crystal & system & method & result \\
\hline
tetragonal ZrO$_{2}$:Ce (P42/nmc, Ce at 6.25% of cations) & polar-phase (111) in-plane lattice, ε$_{∥}$ = +1%, this phase in its lowest-energy epitaxial orientation, single quasirandom Zr$_{30}$Ce$_{2}$O$_{64}$ supercell & r²SCAN+rVV10 & mean net Bader charge of Ce 2.42 e; mean net Bader charge of Zr 2.69 e; mean net Bader charge of O -1.34 e \\
Ce-doped polar orthorhombic HfO$_{2}$ (Pca2₁) with Ce on 6.25% of cation sites & polar-phase (001) in-plane lattice, ε$_{∥}$ = -1%, this phase in its lowest-energy epitaxial orientation, single quasirandom Hf$_{30}$Ce$_{2}$O$_{64}$ supercell & r²SCAN+rVV10 & mean net Bader charge of Ce 2.41 e; mean net Bader charge of Hf 2.73 e; mean net Bader charge of O -1.35 e \\